[HSE06 hybrid DFT] Ni2WTiSi2 (#11), (100) facet, 12.1 Å film: DOS within ~0.2 eV of E_F = 0.352 states/eV per atom
[PET-MAD-S 1.6 (machine-learned potential)] InMgCsAs2 (#12): lowest optical-branch frequency at the BZ center (negative for an imaginary mode) = 37.86 cm-1
[HSE12s] KNO2 (#14), (001) facet, 10.1 Å film: ionization potential = 6.47 eV
[HSE06 hybrid DFT] YNb2Al4 (I4/mmm), neutral Y-on-Al antisite, 28-atom cell, from the pure elements (remark: doubtful: it includes the strain energy of another functional's geometry): defect formation enthalpy ΔH_f = 2.80 eV